compound & symmetry & functional & result \\
\hline
PdW4V5 & P4/mmm & DFT-r2SCAN & ρλ product along the least favorable axis 20.0 ×10⁻¹⁶ Ω m²; transport spin polarization P_t -16 % \\
InPdZrSc & P4mm & DFT-r2SCAN & ρλ product along the least favorable axis 13.8 ×10⁻¹⁶ Ω m² \\
CuPt5 & Cmmm & DFT-r2SCAN & ρλ product along the least favorable axis 10.6 ×10⁻¹⁶ Ω m² \\
Rh2PtSn & P4/mmm & DFT-r2SCAN & ρλ product along the least favorable axis 10.3 ×10⁻¹⁶ Ω m² \\
AlHfRu2 & P4/mmm & DFT-r2SCAN & ρλ product along the least favorable axis 12.2 ×10⁻¹⁶ Ω m² \\
Au & R-3m & DFT-r2SCAN & ρλ product along the least favorable axis 8.58 ×10⁻¹⁶ Ω m² \\
Zn2Pd4Sr3 & C2/m & DFT-r2SCAN & ρλ product along the least favorable axis 26.4 ×10⁻¹⁶ Ω m² \\
NiCoP & P4/nmm & DFT-r2SCAN & ρλ product along the least favorable axis 38.3 ×10⁻¹⁶ Ω m² \\
IrCo5Fe2 & I4/mmm & DFT-r2SCAN & ρλ product along the least favorable axis 14.4 ×10⁻¹⁶ Ω m²; transport spin polarization P_t 46 % \\
IrBa2N2 & I4/mmm & DFT-r2SCAN & ρλ product along the least favorable axis 34.9 ×10⁻¹⁶ Ω m²; transport spin polarization P_t 34 % \\
In5Rh2Ca & Immm & DFT-r2SCAN & ρλ product along the least favorable axis 25.8 ×10⁻¹⁶ Ω m² \\
Ir6NbZr & P4/mmm & DFT-r2SCAN & ρλ product along the least favorable axis 11.7 ×10⁻¹⁶ Ω m² \\